Computed values

PBE predicts that Na2SeO in P31m has an orientationally averaged effective hole mass (harmonic average) of 2.183 m_0.

LDA predicts that RbInTe2 in I4/mcm has an orientationally averaged effective hole mass (harmonic average) of 0.675 m_0.

LAK predicts that Zn6S5Te in P3m1 has an orientationally averaged effective hole mass (harmonic average) of 0.333 m_0.

PBEsol gives the magnesium molybdenum oxide MgMoO4 in I41/amd an orientationally averaged effective hole mass (harmonic average) of 3.774 m_0.

PBEsol+D3(BJ)-ATM predicts that ordered Ge0.5Si0.5C in P-6m2 (uniaxial [0001] strain of +1%) has an orientationally averaged effective hole mass (harmonic average) of 0.499 m_0.

TPSS gives HfSiO4 in R-3m an orientationally averaged effective hole mass (harmonic average) of 0.934 m_0.

GLLB-SC predicts that brannerite-type ZnV2O6 in C2/m (-3.6% uniaxial strain along [010]) has an orientationally averaged effective hole mass (harmonic average) of 1.698 m_0.

r²SCAN gives NaInW2O8 in I-4 (remark: doubtful) an orientationally averaged effective hole mass (harmonic average) of 2.236 m_0.

r²SCAN gives WMoSe4 in P-6m2 (+1.5% biaxial strain in the (0001) plane) an orientationally averaged effective hole mass (harmonic average) of 0.755 m_0.

mBJ gives Y3In4N7 in C2/m (on the lattice of Y3Sc4N7) (remark: doubtful) an orientationally averaged effective hole mass (harmonic average) of 0.723 m_0.

AM05 predicts that the lanthanum scandium aluminum oxide La2ScAlO6 in P4/mmm (at 8 GPa) has an orientationally averaged effective hole mass (harmonic average) of 0.737 m_0.

LDA predicts that SnSi2O6 in C222 (remark: doubtful) has an orientationally averaged effective hole mass (harmonic average) of 1.911 m_0.